DFT results

Task: estimate the LDA on rescaled PBEsol geometries result for the open [11-2] step on the (111) surface of nickel disilicide (fluorite structure, unreconstructed, one layer high) (remark: not checked against measurements; not resolved from the numerical error).
Answer: step-step interaction coefficient A (energy per unit length A/w², terrace width w) -20 meV Å

Q: What does LDA on rescaled PBEsol geometries give for the open step along [11-2] on the (111) surface of Pt in Fm-3m (unreconstructed, one layer high) (remark: not checked against measurements; fitted to a few narrow terraces)?
A: The step-step interaction coefficient A (energy per unit length A/w², terrace width w) is 1451 meV Å.

Task: estimate the RPBE on rescaled PBEsol geometries result for the densely packed steps that alternate between A and B on the (0001) facet of titanium in No. 194 (unreconstructed, one layer high) (remark: not checked against measurements; fitted to a few narrow terraces).
Answer: step-step interaction coefficient A (energy per unit length A/w², terrace width w) 369 meV Å